{"formula": "marcasite-type ruthenium dinitride", "xc": "HSE06", "density of electronic states g(E) within roughly 0.2 eV on either side of the Fermi level [states/eV per atom]": 0.235}
{"formula": "SiF3", "sg": "Fm-3m, cubic", "xc": "DD-RSH-CAM", "computed lowest direct bandgap [eV]": 8.752}
{"formula": "GaAlBP3", "sg": "P3m1, trigonal", "case": "(0001) plane strained biaxially by +1.5%", "xc": "DSH", "computed energy gap [eV]": 1.75}
{"formula": "ordered Mg0.25Zn0.75O", "sg": "P-43m, cubic", "case": "under uniaxial strain of -3% in the [001] direction", "xc": "rigid-ion Morse (force field)", "mean atomic volume [Å3/atom]": 11.7}
{"formula": "Mg2Pd3In", "sg": "R-3m, rhombohedral", "xc": "HSE06", "E_f [eV atom⁻¹]": -0.63}
{"formula": "Ga4TiO8", "sg": "C2/m, monoclinic", "xc": "r2SCAN", "mean atomic volume [Å3/atom]": 11.2}
{"formula": "ordered Ga0.75Al0.25As0.5Sb0.5", "sg": "Pmm2, orthorhombic", "xc": "optPBE-vdW", "mean atomic volume [Å3/atom]": 27.2}
{"formula": "ordered Hf0.5Ti0.5SeTe", "sg": "P2/m, monoclinic", "xc": "rVV10", "E_f [eV atom⁻¹]": -0.93}
{"formula": "K2SrOsO6", "sg": "Fm-3m, cubic", "xc": "WC", "remark": "doubtful: it includes the strain energy of another functional's geometry", "E_f [eV atom⁻¹]": -1.82}
{"formula": "Cs2CaI4", "sg": "I4/mmm", "case": "+1.6% biaxial strain in the (001) plane, other dimensions held", "xc": "r2SCAN", "lowest Γ-point phonon frequency excluding acoustic modes (imaginary reported as negative) [cm-1]": 16.11, "direction-averaged optical dielectric constant": 2.874, "polarization-averaged long-wavelength refractive index": 1.695, "linear birefringence (e-ray index minus o-ray index)": -0.008}
{"formula": "Ta2V4CN2", "sg": "C2, monoclinic", "xc": "PBEsol+DMFT", "computed energy gap [eV]": 0.00}
{"formula": "Li2MgHfSe4", "sg": "P2/m", "xc": "r2SCAN", "remark": "without LO-TO splitting", "ω_max(Γ) [cm-1]": 304}